Computed values

the rhodium iridium telluride Rh2IrTe6 (#12) was studied in DFT (r2SCAN), where its DOS at the Fermi level equals 0.17 per eV per atom.

Within r²SCAN+rVV10, the cesium europium mercury telluride CsEuHgTe3 (#63) is found to have a DOS at the Fermi level of 0.58 per eV per atom.